At the PBEsol level, Ta2Nb3VN6 in P-6m2 shows a calculated band gap of 0.00 eV.
According to r2SCAN, TiNiSi4 in R-3m (uniaxially strained by +1.5% along [11-20], zero transverse strain) has a calculated band gap of 0.00 eV.
According to TPSSh, H4NF-I (pressurized to 12 GPa) has a calculated band gap of 7.89 eV.
According to HSE06, ZrTiCo2Cu2In2 in P-4m2 ((110) biaxial strain, ε = +1.6%) has a calculated band gap of 0.00 eV.
At the PBEsol+SOC level, Fr2AgGaF6 in Fm-3m shows a calculated band gap of 2.47 eV.
According to revTPSS, In3As2Sb in Imm2 has a calculated band gap of 0.00 eV.
According to vdW-DF3-opt2, La2InGa3Al4 in Amm2 ([001] axis strained uniaxially by +0.8%) has a calculated band gap of 0.00 eV.
According to r2SCAN0, Sn4HfS4Se6 in P3m1 has a calculated band gap of 2.31 eV.
At the HSE06 level, Cs3RbNa2Sb2 in P3m1 shows a calculated band gap of 0.94 eV.
At the HSE06 level, Ba4SnGeSeS7 in P1 shows a calculated band gap of 3.29 eV.
According to N12-SX, BaCN2 (barium carbodiimide) in R-3m has a calculated band gap of 3.97 eV.
According to HSEsol, Nb6CN5 in Amm2 has a calculated band gap of 0.00 eV.
At the BEEF-vdW level, Na5H4F in C2/m shows a calculated band gap of 4.29 eV.
According to HSEsol, Ag2HgPbTe4 in I-42m has a calculated band gap of 0.00 eV.
At the PBEsol level, Pb2SnS2Te in P-3m1 shows a calculated band gap of 0.00 eV.
According to HSE06, Zr3NiAuCuAl3 in P-6 has a calculated band gap of 0.00 eV.
According to HSE06, Al3Ti3In2 in Amm2 (using the Mg3Ti3In2 cell parameters) has a calculated band gap of 0.00 eV.
At the r2SCAN level, CaZnGe in F-43m (using the CaZnSn cell parameters) shows a calculated band gap of 0.00 eV.
According to PBEsol, IrSbS in Pca21 has a calculated band gap of 0.88 eV.
At the HSE06 level, BeCu2GeTeSe3 in P1 shows a calculated band gap of 1.23 eV.
At the HISS level, TaRh2 in Cmcm (-3.6% biaxial strain in the (010) plane) shows a calculated band gap of 0.00 eV.
At the HISS level, Nb4MoN5 in Amm2 shows a calculated band gap of 0.00 eV.
At the HISS level, CaPd3Au2 in P6/mmm shows a calculated band gap of 0.00 eV.
According to HISS, Sr4O2SBr2 in C2/m has a calculated band gap of 4.06 eV.
According to HSE06, Na2TlCl3 in Immm has a calculated band gap of 4.22 eV.
At the LDA level, CdNiC2O6 in R-3 ((0001) biaxial strain, ε = +1%) shows a calculated band gap of 1.29 eV.
According to DD-r2SCANH, In2GaN3 in P-3m1 has a calculated band gap of 1.50 eV.
In experiments on unstrained Ta2C (P-3m1), the band gap is 0 eV (a metal, no gap). According to HSE06, anti-CdI2-type ditantalum carbide (+2.4% [11-20]/[1-100] shear strain) has a calculated band gap of 0.00 eV.
According to HSE06, AgSn2 in Fm-3m has a calculated band gap of 0.00 eV.
According to HSE06, ordered Sc0.25Al0.75N in Amm2 has a calculated band gap of 4.13 eV.
According to PBEsol, HfTi2C3 in P-3m1 has a calculated band gap of 0.00 eV.
According to HSE06, MgSc3Cu2 in P4/mmm (using the MgSc3Ru2 cell parameters) has a calculated band gap of 0.00 eV.